Calculated properties

Task: estimate the PBEsol result for Y2Ir2Cu in Immm.
Answer: calculated band gap 0.0 eV

Task: estimate the vdW-DF3-opt2 result for SrZn2In in F-43m.
Answer: calculated band gap 0.0 eV

Q: What does TASK give for HfTi2GeO8 in Imm2?
A: The calculated band gap is 2.6 eV.

Q: What does PBEsol+SOC give for MgYCo4 in F-43m?
A: The calculated band gap is 0.0 eV.